1. Bi2O2S [P-3m1]: PET-OMat-S (machine-learned potential) lowest q = 0 optical phonon frequency ν_opt (minus sign if imaginary) 64.65 cm^-1
2. In5Cu [P-3m1]: PET-MAD-S 1.6 (machine-learned potential) stiffness matrix element C44 1.90 GPa, VRH Poisson's ratio 0.478, polycrystalline longitudinal elastic wave velocity v_l 2.476 km/s, polycrystalline shear wave velocity 0.508 km/s, Debye temperature from elastic constants 60.61 K